DFT results

crystal & space group & system & theory & remark & result & observed \\
\hline
InAg$_{2}$As & P4/nmm & - & r²SCAN+rVV10 & - & average volume per atom 19.9 Å³/atom & - \\
IrRuTiO$_{6}$ & P4$_{2}$nm & - & r²SCAN+U & - & net magnetization 0.11 Bohr magnetons per atom & - \\
Rb2SnO3 & Cmcm & (111) surface & DFT (r2SCAN) & - & surface energy γ 0.56 J m-2 & - \\
TcNiBi$_{2}$O$_{6}$ & R3 & - & r²SCAN+rVV10 & - & shear modulus of elasticity 53 GPa; Young's modulus of elasticity 141 GPa & - \\
Mn3InAl5 & P4/nmm & - & DFT (r2SCAN) & the magnetic order is undecided & maximum magnetic moment on an individual atom 3.36 μB; magnetization 0.25 T; absolute spin polarisation at the Fermi level 34 %; ferromagnetic stabilization energy relative to the lowest competing magnetic order -70 meV per magnetic atom & - \\
Sn$_{3}$Ru$_{6}$WLu$_{2}$ & Immm & - & DFT (r2SCAN) & - & bulk elastic modulus 198 GPa & - \\
W$_{4}$TiSiB$_{2}$ & I4/mcm & (102) surface & DFT (r2SCAN) & - & work function Φ 4.36 eV & - \\
WB$_{6}$ & P6$_{3}$/m & - & DFT (r2SCAN) & - & net magnetization 0.00 Bohr magnetons per atom & - \\
ZnCr$_{2}$ & P$\bar{3}$m1 & double counting: fixed, kelvin: 600 & PBEsol+DMFT at 600 K with a fixed double counting, paramagnetic & - & energy gap from paramagnetic DMFT 0.0 eV; DMFT mass enhancement 1.40; electronic specific heat coefficient γ per formula unit from dynamical mean-field theory 4.0 mJ/(mol K²); largest screened local moment along one axis from paramagnetic DMFT 0.30 μB; largest unscreened (instantaneous) local moment along one axis within DMFT 2.16 μB & - \\
GaCu$_{2}$O$_{4}$ & Imma & - & r²SCAN+U & - & maximum magnetic moment on an individual atom 0.98 μB; magnetization 0.00 T; ferromagnetic stabilization energy relative to the lowest competing magnetic order -1 meV per magnetic atom & - \\
TiSrF$_{6}$ & P4$_{2}$/mcm & - & DFT (r2SCAN) & - & net magnetization 0.00 Bohr magnetons per atom & - \\
Co$_{3}$VY & P4/nmm & - & DFT (r2SCAN) & - & density 6.81 g/cm³; formation energy with respect to competing phases 93 meV atom⁻¹; cohesive energy of the solid 4.65 eV/atom; electronic DOS g(E$_{F}$) 0.91 per eV per atom & - \\
Mn3VTe4 & P63/mmc & - & r²SCAN+rVV10 & - & average volume per atom 23.8 Å³/atom & - \\
Cd$_{3}$Sb$_{2}$S & P$\bar{6}$m2 & - & rev-vdW-DF2 & - & density 5.55 g/cm³; formation energy with respect to competing phases 147 meV atom⁻¹; electronic DOS g(E$_{F}$) 0.25 per eV per atom & - \\
Co$_{2}$La$_{2}$S$_{5}$ & Pnma & - & r²SCAN+rVV10 & - & density 4.83 g/cm³; formation energy with respect to competing phases 54 meV atom⁻¹; cohesive energy of the solid 5.33 eV/atom & - \\
MoCuO$_{4}$ & C2/c & - & r²SCAN+U & - & density 4.55 g/cm³; formation energy with respect to competing phases 16 meV atom⁻¹ & - \\
In$_{2}$GeSe$_{5}$ & Pc & - & r²SCAN+rVV10 & - & heat of formation -0.52 eV/atom & - \\
VSn$_{2}$O$_{4}$ & P4$_{2}$/mbc & - & r²SCAN+U+rVV10 & - & heat of formation -1.89 eV/atom & - \\
Cu$_{2}$IBr & P3m1 & - & DFT (r2SCAN) & - & average volume per atom 25.3 Å³/atom & - \\
Sr$_{5}$P$_{2}$O$_{2}$ & P4$_{2}$/mbc & - & r²SCAN+rVV10 & - & net magnetization 0.00 Bohr magnetons per atom & - \\
IrLi$_{3}$O$_{3}$ & P4$_{2}$/mnm & - & DFT (r2SCAN) & - & density 6.21 g/cm³; formation energy with respect to competing phases 56 meV atom⁻¹; cohesive energy of the solid 4.50 eV/atom & - \\
α-Fe2O3 & R-3c & - & r²SCAN+U+rVV10 & - & density 5.27 g/cm³ & density 5.26 g/cm³ (hematite, from specific gravity) \\
Al$_{4}$Fe$_{2}$Zn$_{3}$Te$_{12}$ & P1 & - & r²SCAN+rVV10 & - & shear modulus of elasticity 19 GPa; Young's modulus of elasticity 49 GPa & - \\
Fe$_{2}$Zn$_{3}$SiS$_{8}$ & P$\bar{4}$ & (100) surface & DFT (r2SCAN) & - & E$_{vac}$ − E$_{VBM}$ 6.27 eV & - \\